* Pt4Au (space group I4/m): LDA (VWN) density of states within about 0.2 eV of the Fermi level 1.458 states/eV per atom
* rhombohedral Sn<sub>7</sub>S<sub>2</sub>Se<sub>2</sub>Te<sub>3</sub> (space group R-3m, No. 166): DFT-PBEsol elastic constant C44 50.52 GPa, Poisson's ratio (Hill average) 0.257, longitudinal speed of sound in a polycrystal 3.896 km/s, transverse speed of sound in a polycrystal 2.228 km/s, elastic Debye temperature 244.6 K
* tetragonal RuNb<sub>2</sub> (space group I4/mmm, No. 139): BEEF-vdW resistivity times mean free path, ρλ (in the basal plane) 8.268 10⁻¹⁶ Ω m²
* Mn₂PrGe₂ (space group I4/mmm): DFT-HSE06 (remark: doubtful) density of states within about 0.4 eV of the Fermi level 0.307 states/eV per atom
* tetragonal Mo<sub>4</sub>Ta (space group I4/m, No. 87), biaxially strained by +2.4% in the (001) plane: DFT-PBEsol calculated band gap 0.00 eV
* tetragonal MgNaAs (space group P4/nmm, No. 129): DFT-HSE06 formation energy -0.75 eV/atom
* tetragonal MgNiGe (space group P4/nmm, No. 129): DFT-r2SCAN density of states within about 0.2 eV of the Fermi level 0.567 states/eV per atom, Drude plasma energy (mean over directions) 5.814 eV, Drude plasma energy (in the basal plane) 5.990 eV, Drude plasma energy (along c) 5.446 eV, resistivity times mean free path, ρλ (mean over directions) 9.059 10⁻¹⁶ Ω m², resistivity times mean free path, ρλ (in the basal plane) 8.181 10⁻¹⁶ Ω m²
* rhombohedral Al<sub>2</sub>Ga<sub>3</sub>In<sub>2</sub>P<sub>7</sub> (space group R3m, No. 160): DFT-r2SCAN lowest optical phonon at the zone centre (negative if imaginary) 40.34 cm⁻¹, mean lattice thermal conductivity at 300 K 27.05 W/(m K), lattice thermal conductivity across the c axis at 300 K 32.62 W/(m K), lattice thermal conductivity along the c axis at 300 K 15.90 W/(m K), mean lattice thermal conductivity at 300 K with a single isotope of each element 27.51 W/(m K)
* InGaPAs (space group P3m1): DFT-r2SCAN volume 24.3 Å³/atom
* monoclinic TaSn<sub>2</sub>Se<sub>4</sub>Te<sub>2</sub> (space group C2/m, No. 12): r2SCAN+D3(BJ) density of states within about 0.2 eV of the Fermi level 0.313 states/eV per atom, shear modulus (Hill average) 17.27 GPa, Young's modulus (Hill average) 43.13 GPa, Poisson's ratio (Hill average) 0.248
* orthorhombic Al<sub>4</sub>As<sub>3</sub>Sb (space group Pmm2, No. 25), biaxially strained by +0.5% in the (001) plane: DD-r2SCANH calculated smallest direct gap 1.655 eV
* tetragonal MgSr<sub>2</sub>BaO (space group P4/mmm, No. 123): WC (remark: without LO-TO splitting) highest zone-center phonon frequency 228 cm-1
* rhombohedral ZnRuSrH<sub>6</sub> (space group R3m, No. 160): OFR2 formation energy -0.31 eV/atom
* tetragonal Sn<sub>4</sub>NiCu (space group P4/mmm, No. 123): AM05 volume 20.8 Å³/atom
* HfSiO4 (space group I41/amd), +1% biaxial strain in the (100) plane: HSE06+BSE binding energy of the lowest direct exciton 1.008 eV, energy of the lowest bright exciton 6.450 eV, refractive index at 589 nm with excitons 2.025
* rhombohedral Pd<sub>3</sub>SeS<sub>5</sub> (space group R3, No. 146): SCAN+rVV10 formation energy -0.34 eV/atom
* orthorhombic AlGa<sub>2</sub>N<sub>3</sub> (space group Imm2, No. 44), biaxially strained by +1% in the (001) plane: PET-OMAD-S (machine-learned potential) volume 11.2 Å³/atom
* tetragonal Mn<sub>2</sub>La<sub>2</sub>O<sub>3</sub>S<sub>2</sub> (space group I4/mmm, No. 139): DFT (LDA) net magnetic moment 0.00 μB/atom
* rhombohedral SnSiGe<sub>2</sub> (space group R3m, No. 160), biaxially strained by -1.5% in the (0001) plane: GFN1-xTB (tight binding) energy relative to the unstrained cell 4.507 meV/atom, mean in-plane stress, positive in tension -1.870 GPa
* cubic RhRuTi<sub>2</sub> (space group Fm-3m, No. 225): DFT (LDA) formation energy -0.73 eV/atom
* tetragonal W<sub>3</sub>Nb<sub>2</sub>Ta (space group P4/mmm, No. 123): PBEsol+DMFT largest lasting moment of a d shell in the paramagnet 0.000 μB, largest instantaneous moment of a d shell 1.703 μB, mass enhancement of the quasiparticles 1.022
* orthorhombic Bi<sub>3</sub>Zn<sub>4</sub>Ba<sub>2</sub>P (space group C222, No. 21), (001)-plane biaxial strain: +3%, cell clamped out of plane: DFT-r2SCAN calculated band gap 0.00 eV
* layered MoLiO<sub>2</sub> (space group R-3m, No. 166), at a pressure of 2 GPa: HSE12s (remark: without LO-TO splitting) highest zone-center phonon frequency 706 cm-1
* AuRhO2 (space group P63/mmc): SevenNet-l3i5 (machine-learned potential) elastic constant C44 30.98 GPa, Poisson's ratio (Hill average) 0.390, longitudinal speed of sound in a polycrystal 4.544 km/s, transverse speed of sound in a polycrystal 1.927 km/s, elastic Debye temperature 273.9 K